DFT results

We ran PBE on BiPd3O4 (space group Fm-3m) and found that its net spin moment is 0.00 μB per atom.

We ran r2SCAN on NaLi2NbO4 (space group I-42m) and found that its average volume per atom is 11.8 Å³/atom.